AuSe2 in P21/m by HSE06 hybrid DFT => magnetic moment 0.0 μB/atom
four-layer Aurivillius SrBi4Ti4O15 in Cmc21, orthorhombic by r2SCAN meta-GGA => calculated Kane energy of the transition across the least direct gap 0.00 eV
ErWC2 in Pnma, orthorhombic by r2SCAN meta-GGA => root-mean-square Fermi velocity 4.48 10⁵ m/s, plasma frequency along a 2.59 eV, plasma frequency along b 3.84 eV, plasma frequency along c 3.42 eV
Y4In2N in I4/mmm, tetragonal by r2SCAN meta-GGA => volume 25 Å³/atom
ordered Hg0.2Zn0.8Se in R3m, rhombohedral by HSE06 hybrid DFT => calculated least direct gap 1.26 eV
Co4Ga3Ge in R3, rhombohedral by r2SCAN meta-GGA => magnetic moment 0.4 μB/atom
BaMgSi in P4/nmm, tetragonal, gap: HSE06 by Meep, on r²SCAN => mask's difference in best focus between two pitches 16.9 nm, contrast of the mask's dense lines 93.7 %
Ca4MgSn3 in I4/mcm, tetragonal by r²SCAN+rVV10, from the optical spectrum => plasma energy of the free electrons 2.61 eV
Y2Ge in Pnma by r²SCAN+rVV10 => density 5.39 g/cm³, energy above competing phases 64 meV/atom, cohesive energy 5.04 eV/atom, states at Fermi level 0.37 per eV per atom
TiVFe6 in P4/mmm by r2SCAN meta-GGA => formation energy -0.1 eV/atom
Nb8TlC4 in C2/m, monoclinic by r2SCAN meta-GGA => density 8.69 g/cm³, energy above competing phases 63 meV/atom, cohesive energy 6.94 eV/atom, states at Fermi level 0.46 per eV per atom
CaTi2SnO6 in Pmn21, orthorhombic by r2SCAN meta-GGA => electronic permittivity by r2SCAN 6.55
SnGeO3 in R-3, rhombohedral by r²SCAN+rVV10 => magnetic moment 0.0 μB/atom
Ir2InB2 in Cmmm, orthorhombic by r2SCAN meta-GGA => formation energy 0.1 eV/atom
NaZn2AlS4 in I-42m, tetragonal by DD-r²SCANH with spin-orbit coupling => calculated band gap 4.5 eV
Ta3Se in P4/nmm by r²SCAN, from the optical spectrum => plasma energy of the free electrons 3.98 eV
scheelite-type RbReO4 by r2SCAN meta-GGA => volume 19 Å³/atom
Er5P4S in I4/m by phonons alone in r²SCAN, at 300 K => mean free path of electrons at 300 K in r2SCAN 19.1 nm
Cu2CdIn2Se5 in Cm by r2SCAN meta-GGA => shear modulus 21 GPa, Young's modulus 56 GPa
LaTh3N4 in Cmmm, orthorhombic by r2SCAN meta-GGA => shear modulus 87 GPa, Young's modulus 222 GPa
Zn2Si2AsP3 in C2 by r2SCAN meta-GGA => volume 20 Å³/atom
PbCu2CdSeS3 in Cm by r2SCAN meta-GGA => formation energy -0.4 eV/atom
Fe7Co2 in P-3m1, (11-20) surface by r2SCAN meta-GGA => work function 4.9 eV
La4Si2I3 in P-3m1, trigonal by isotropic Eliashberg theory in r²SCAN => superconducting temperature by isotropic Eliashberg theory in r2SCAN 0.0 K
CaZn2Sb2 in P-3m1, trigonal by vdW-DF-cx => density 5.52 g/cm³, energy above competing phases -11 meV/atom, states at Fermi level 0.03 per eV per atom
Ti4Ni4Si7 in I4/mmm by r2SCAN meta-GGA => mean ε2 of the transitions between bands from 800 to 2500 nm 35.5, mean absorption of a small sphere in water from 700 to 1350 nm 5.2 μm² per μm³, mean absorption of a small sphere in water from 400 to 700 nm 14.8 μm² per μm³
LuBi2O4Cl in P4/mmm by rev-vdW-DF2 => formation energy -2.2 eV/atom
La4Ga2Sn5 in P2/m, monoclinic by r²SCAN+rVV10 => density 6.87 g/cm³, energy above competing phases 9 meV/atom, cohesive energy 4.48 eV/atom, states at Fermi level 0.29 per eV per atom
Y4O4S3 in Cm by HSE06 hybrid DFT => calculated band gap 3.4 eV
ZrNbN2 in R-3m, rhombohedral by r2SCAN meta-GGA => density 7.75 g/cm³, energy above competing phases 108 meV/atom, cohesive energy 6.95 eV/atom, states at Fermi level 0.35 per eV per atom
YCrO4 in I41/a by HSE06, on the structure from r²SCAN+U, of the electrons alone, at long wavelengths => birefringence 0.068, refractive index 2.151
V2(SO4)3 in P21/c, monoclinic by r²SCAN+U => free path beyond which half of the heat is carried at 300 K by the Boltzmann equation in r2SCAN+U 27.7 nm, share of the heat-carrying phonons' scattering that is by four-phonon collisions at 300 K by the Boltzmann equation in r2SCAN+U 30.0 %